Calculated properties

## La3In2 (Immm, orthorhombic), (010)-oriented surface, 3.7 Å film
HSE results
remark: doubtful: it includes the strain energy of another functional's geometry
surface energy σ: 1.1 J/m^2

## TiTaWAl (F-43m, cubic), (110)-oriented surface, 6.7 Å film
GGA-PBEsol results
surface energy σ: 2.4 J/m^2

## MgSc2Ir (P4/mmm, tetragonal), (110)-oriented surface, 13.2 Å film
HSE results
remark: doubtful: it includes the strain energy of another functional's geometry
surface energy σ: 1.1 J/m^2

## NbIr4Al5 (P4/mmm, tetragonal), (110)-oriented surface, 8.4 Å film
r²SCAN+SOC results
remark: doubtful: it includes the strain energy of another functional's geometry
surface energy σ: 2.1 J/m^2

## CaGa2Al2 (P4/nmm, tetragonal), (100)-oriented surface, 8.6 Å film
r²SCAN+rVV10 results
remark: doubtful: it includes the strain energy of another functional's geometry
surface energy σ: 1.0 J/m^2

## Ni8P (I4/mmm, tetragonal), (101)-oriented surface, 9.4 Å film
r²SCAN results
remark: doubtful
surface energy σ: 2.3 J/m^2

## Au12Ge (Im-3, cubic), (001)-oriented surface, 7.7 Å film
HISS results
remark: doubtful: it includes the strain energy of another functional's geometry
surface energy σ: 0.9 J/m^2

## BaAgF6 (C2/m), (010) surface, 11.5 Å film
r²SCAN results
surface energy σ: 0.2 J/m^2

## rhombohedral KO3I, (11-20)-oriented surface, 9.2 Å film
GGA-PBEsol results
surface energy σ: 0.2 J/m^2

## MoCoNi (P3m1, trigonal), (11-20)-oriented surface, 6.5 Å film
vdW-DF-cx results
remark: doubtful: it includes the strain energy of another functional's geometry
surface energy σ: 2.7 J/m^2

## TiPt5 (Cmmm, orthorhombic), (100)-oriented surface, 5.8 Å film
HSE results
remark: doubtful: it includes the strain energy of another functional's geometry
surface energy σ: 2.3 J/m^2

## SrSn2Te3 (P-3m1, trigonal), (11-20)-oriented surface, 4.5 Å film
HISS results
remark: doubtful: it includes the strain energy of another functional's geometry
surface energy σ: 0.2 J/m^2

## Ca3Bi2Sb (P63/mcm, hexagonal), (10-10)-oriented surface, 14.3 Å film
r²SCAN+SOC results
remark: doubtful: it includes the strain energy of another functional's geometry
surface energy σ: 0.6 J/m^2

## MnAl6Si2 (P-62m, hexagonal), (10-10)-oriented surface, 11.8 Å film
HSE results
remark: doubtful: it includes the strain energy of another functional's geometry
surface energy σ: 1.0 J/m^2

## Zr4TiZn (P4/mmm), (110) surface, 4.4 Å film
MACE-MPA-0 (machine-learned potential) results
surface energy σ: 1.3 J/m^2

## HfNb2Sn (P21/m), (010) surface, 5.4 Å film
GGA-PBEsol results
surface energy σ: 2.1 J/m^2